Crystal  System  Method  Remark  ⁵⁵Mn isotropic hyperfine coupling constant [MHz]  Axial hyperfine constant b(⁵⁵Mn) (A∥ = A_iso + 2b) [MHz]
gallium nitride  Li-Mn pair (Li_{i}–Mn_{Ga}), charge 0, spin 5/2, about Cs symmetry, nucleus: Mn with 4 N at 1.99 to 2.15 Å and 1 Li at 2.31 Å, part of the defect and with the most spin  PBEsol on HSE06 geometries  transition-metal guests' couplings missed their lab check; the orbital term is left out, and may be large  -64.8  0.18